First-principles data

tetragonal PtCoGeSi (space group #99) by DFT-r2SCAN → elastic constant C13 154.2 GPa, elastic constant C33 314.2 GPa, elastic constant C44 90.98 GPa, Poisson's ratio (Hill average) 0.364
rhombohedral Al6Ge5 (space group #167) by DFT-PBEsol → electron effective mass 0.19 electron masses
tetragonal Nb5Se4 (space group #87), +3% biaxial strain in (110), no Poisson relaxation by DFT-HSE06 → density of states within about 0.2 eV of the Fermi level 0.414 states/eV per atom
trigonal AuIn2SnBi (space group #156), (0001) plane strained biaxially by +3% by BLYP → volume 32.8 Å³ per atom
Cd2ZnO2Cl2 (space group C2/m) by DFT-HSE06 → mean distance from the Cd site to its 3 nearest neighbours 2.268 Å
orthorhombic Pt4P2O9 (space group #62) by MACE-MPA-0 (machine-learned potential) → volume 13.0 Å³ per atom
monoclinic ordered Sn0.25Ge0.75O2 (space group #12), [100] axis strained uniaxially by +1% by DFT-r2SCAN → volume 10.0 Å³ per atom
tetragonal Fe2PtCoNi4 (space group #123) by DFT-PBEsol → density of states within about 0.2 eV of the Fermi level 0.831 states/eV per atom, spin polarisation near the Fermi level -58.98 %, largest spin moment on one atom 2.895 μB, orbital moment of the most magnetic element 0.066 μB, shear modulus (Hill average) 106.4 GPa, Young's modulus (Hill average) 275.9 GPa
triclinic C9H8BrNS (space group #2) by rVV10 (remark: doubtful) → electron effective mass 3.75 electron masses
cubic NbRuCu4 (space group #216) by DFT-PBEsol → Poisson's ratio (Hill average) 0.325, longitudinal speed of sound in a polycrystal 5.777 km/s, transverse speed of sound in a polycrystal 2.945 km/s, elastic Debye temperature 424.0 K
hexagonal MoGa2 (space group #180) by DFT-r2SCAN → volume 17.9 Å³ per atom
tetragonal Cr8Ru (space group #139) by DFT-r2SCAN → lattice constant a 8.549 Å, lattice constant c 2.845 Å, density 8.258 g/cm³, mean distance to the nearest neighbour 2.411 Å